Computed values

According to DFT (r2SCAN), C on Si's site with added H near the interface of nitrided SiO2 on 4H-SiC(11-20) (6.8 Å into the 4H-SiC from interface 1) (remark: one site in one model; not checked against measurements) has a binding energy (bound if positive) versus interstitial H at a depth of 6.8 Å in 4H-SiC, Fermi energy at the CBM of 4H-SiC of 0.94 eV.